Compound & Symmetry & System & Functional & Remark & ¹⁷O A-tensor eigenvalue of smallest magnitude [MHz] & Intermediate-magnitude principal value of the ¹⁷O hyperfine tensor [MHz] & ¹⁷O HFC principal value Aii (greatest in magnitude) [MHz] & Core-polarization contribution to the ¹⁷O isotropic hyperfine coupling constant [MHz] \\
\hline
HfO2 & Pca2_1 & defect pair of a native O interstitial and Zr substituting for Hf (O_{i}–Zr_{Hf}), charge -1, spin 1/2, about C1 symmetry, nucleus: O with 3 Hf at 2.05 to 2.15 Å, 2.48 Å from the atom with the most spin & HSE06 hybrid DFT & this charge is never the stable one; the electron may be partly the host's own & -0.87 & -0.99 & -16.6 & 4.19 \\
theta-Al2O3 & - & defect pair of the O vacancy and Ga substituting for Al (V_{O}–Ga_{Al}), charge -1, spin 1/2, on the Al site with 4 O at a mean 1.77 Å and the O site with 3 Al at a mean 1.79 Å, about C1 symmetry, nucleus: O with 3 Al at 1.88 to 1.94 Å and 1 Ga at 1.99 Å, 4.54 Å from the atom with the most spin & HSE06 hybrid DFT & - & -60.0 & -60.2 & -79.6 & 4.21 \\